With rev-vdW-DF2, we obtain for Ge in place of one Si atom 5.1 Å below the Si-terminated C49-TiSi2(021) surface (axes a < c < b) (remark: this method missed its lab check on pure metals; the real surface would probably be partly covered by its own adatoms) a substitution energy (Ge taken from solid Ge, Si returned to solid Si) of 0.30 eV.
Calculations on Pd in place of one Ru atom 0.8 Å below the stepped Ru(10-15) surface with r2SCAN+rVV10 on rescaled rev-vdW-DF2 geometries (remark: the same calculation in rev-vdW-DF2 missed its lab check on pure metals) yield a substitution energy (Pd taken from solid Pd, Ru returned to solid Ru) of -0.08 eV and a segregation energy (from the like site 3.9 Å deep, negative if this site is favored) of -0.60 eV.
Calculations on a single Ir impurity on a subsurface Ni site 4.0 Å deep in ferromagnetic Ni(111) with r2SCAN+rVV10 on rescaled rev-vdW-DF2 geometries (remark: the same calculation in rev-vdW-DF2 missed its lab check on pure metals) yield a substitution energy (Ir taken from solid Ir, Ni returned to ferromagnetic solid Ni) of 0.07 eV.